Cu₂Li₂O₃ (C2/c, #15) by DFT (r2SCAN) => magnetic moment per atom 0.0 μ_B/atom
WSeF₂ (P2/m, #10) by r2SCAN+U+rVV10 => magnetic moment per atom 0.0 μ_B/atom
SrC₂ (Pmna, #53) by DFT (r2SCAN) => magnetic moment per atom 0.0 μ_B/atom
NiAuO₅N (C2, #5) by r2SCAN+rVV10 (remark: the magnetic order is undecided) => magnetic moment per atom 0.1 μ_B/atom
Sc2GaTiO5 (Cm) by r2SCAN+U (remark: the magnetic order is undecided) => magnetic moment per atom 0.0 μ_B/atom
BiCuC₂O₆ (P1̄, #2) by r2SCAN+rVV10 => magnetic moment per atom 0.0 μ_B/atom
VFeCaO₄ (P2₁/c, #14) by r2SCAN+U => magnetic moment per atom 0.0 μ_B/atom
SnLu₂O₄ (Pmmn, #59) by r2SCAN+rVV10 => magnetic moment per atom 0.0 μ_B/atom
MnBa₂O₄ (I4/mmm, #139) by r2SCAN+U => magnetic moment per atom 0.0 μ_B/atom
NiC (Cmcm, #63) by r2SCAN+rVV10 => magnetic moment per atom 0.0 μ_B/atom
FeCd₂AgTe₄ (I4̄2m, #121) by r2SCAN+rVV10 => magnetic moment per atom 0.0 μ_B/atom
Mn₂GeTe₄ (P4̄m2, #115) by r2SCAN+rVV10 => magnetic moment per atom 0.0 μ_B/atom